## AlPdAu6 (space group I4/mmm)
r²SCAN results
cell volume per atom: 17 Å^3/atom

## La2Cr2O3Te2 (space group I4/mmm)
LAK results
remark: not the ground state
near-Fermi-level density of states (DOS, window half-width ≈ 0.2 eV): 0.262 states/eV per atom
spin polarization near the Fermi level: 100 %
highest spin moment of any atom: 3.696 Bohr magnetons

## GaScYN3 (space group P3m1, #156), +1.5% [1-100] uniaxial strain
GGA-PBEsol results
cell volume per atom: 12 Å^3/atom

## Al2Pt2Ir (space group P-3m1, #164), under 5 GPa pressure
r²SCAN results
volume strain εV: -2.303 %

## Ni2PtCu3 (space group P3m1, #156)
EAM (force field) results
wavenumber of the lowest-lying optical phonon at the Brillouin zone centre (negative if imaginary): 44.18 1/cm

## W (tungsten) (space group Pm-3n, #223), +1% [110] uniaxial strain
HSE results
calculated band-gap energy: 0.0 eV
experiment: unstrained W (β, Pm-3n): band gap = 0 eV (a metal, no gap)

## ZnBa2 (space group Amm2, #38)
HSE results
remark: doubtful: it includes the strain energy of another functional's geometry
formation energy per atom: 0.0 eV per atom

## Ba2AlTaO6 (barium aluminum tantalate) (space group P4/mmm, #123)
PET-OMAD-S (machine-learned potential) results
cell volume per atom: 13 Å^3/atom

## KIF2 (space group P63/mmc)
HSE results
remark: without LO-TO splitting
ω_max(Γ): 476 1/cm

## MgGeN2 (magnesium germanium nitride) (space group P3m1, #156)
DFT-LDA results
electron effective mass m*: 0.15 m_e

## Pb3BaS4 (space group Cmmm, #65), +0.8% [010] uniaxial strain
GGA-PBEsol results
cell volume per atom: 27 Å^3/atom

## Cu5Ag (space group P4/mmm, #123), under 5 GPa pressure
PET-MAD-S 1.6 (machine-learned potential) results
remark: without LO-TO splitting
ω_max(Γ): 257 1/cm

## Al3CoPt2 (space group P4/mmm, #123)
r²SCAN results
near-Fermi-level density of states (DOS, window half-width ≈ 0.2 eV): 0.483 states/eV per atom

## BaCuSn (space group P-6m2)
GGA-PBEsol results
elastic stiffness c13: 27.03 GPa
elastic stiffness c33: 59.65 GPa
elastic stiffness c44: 18.65 GPa
polycrystalline Poisson's ratio ν (Hill average): 0.349
polycrystalline longitudinal sound velocity: 3.268 km s⁻¹
vt (polycrystal): 1.572 km s⁻¹

## BiSr2SbO6 (space group R-3, #148)
DFT-LDA results
cell volume per atom: 14 Å^3/atom

## CaF2 (space group P42/mnm)
GGA-PBEsol results
elastic stiffness c33: 140.4 GPa
elastic stiffness c44: 25.32 GPa
polycrystalline Poisson's ratio ν (Hill average): 0.351
experiment: CaF2 (fluorite, Fm-3m): Poisson's ratio = 0.29 (isotropic polycrystal average)

## Ag3AuSc2 (space group P4mm, #99)
r²SCAN+rVV10 results
formation energy per atom: -0.5 eV per atom

## Zn3MgS2Se2 (space group C2, #5)
SG4 results
remark: doubtful: it includes the strain energy of another functional's geometry
formation energy per atom: -0.8 eV per atom

## Sr3GeO5 (space group P-43m)
TPSSh results
calculated minimum direct band gap: 3.493 eV

## Sn2SSe3 (space group C2, #5)
PBEsol0 results
calculated band-gap energy: 3.0 eV

## TaNb2ZrS8 (space group P3m1, #156)
r²SCAN results
remark: doubtful: it includes the strain energy of another functional's geometry
formation energy per atom: -1.3 eV per atom

## CaCdBr2 (space group R-3m)
DFT-LDA results
remark: without LO-TO splitting
ω_max(Γ): 260 1/cm

## HfZnN2 (space group I-42d, #122)
AM05 results
remark: doubtful
direction-averaged hole mass mh (harmonic mean): 1.365 m_e

## In2Se (space group P-3m1), -1.5% biaxial strain in the (11-20) plane, other dimensions held
TM results
near-Fermi-level density of states (DOS, window half-width ≈ 0.2 eV): 0.329 states/eV per atom
average Fermi velocity: 9.638 10⁵ m/s

## CsNbO3 (space group R3m)
r²SCAN+D3(BJ) results
static k value: 12

## Au2Ag2SnSb (space group I4mm)
r²SCAN results
mass density: 11.45 g/cm^3
average distance from each atom to its closest neighbor: 2.802 Å
lattice parameter a: 4.169 Å
c: 14.18 Å
Ag-site bond length averaged over the 12 nearest neighbours: 2.987 Å

## InBN2 (space group P-4m2, #115), under 1.5 GPa pressure
GGA-PBEsol results
cell volume per atom: 10 Å^3/atom

## ZrCu2Ga (space group Fm-3m)
r²SCAN results
wavenumber of the lowest-lying optical phonon at the Brillouin zone centre (negative if imaginary): 137.8 1/cm

## Zr3Ge3N8 (space group R-3m, #166)
r²SCAN results
direction-averaged hole mass mh (harmonic mean): 0.667 m_e

## NbTa3 (space group P4/mmm)
DFT-LDA results
calculated band-gap energy: 0.0 eV

## Ta3Pd (space group Cmmm)
GGA-PBEsol results
near-Fermi-level density of states (DOS, window half-width ≈ 0.2 eV): 0.946 states/eV per atom
average Fermi velocity: 4.175 10⁵ m/s
Voigt–Reuss–Hill shear modulus: 64.67 GPa
polycrystalline Young's modulus (Hill): 176.4 GPa
polycrystalline Poisson's ratio ν (Hill average): 0.364
polycrystalline longitudinal sound velocity: 4.334 km s⁻¹

## AgScSr2F8 (space group I4/mmm, #139)
PET-MAD-S 1.6+D3(BJ) (machine-learned potential) results
Voigt–Reuss–Hill shear modulus: 36.31 GPa
polycrystalline Young's modulus (Hill): 95.65 GPa
elastic stiffness c11: 133.3 GPa
elastic stiffness c12: 65.14 GPa
elastic stiffness c13: 55.19 GPa
elastic stiffness c33: 168.7 GPa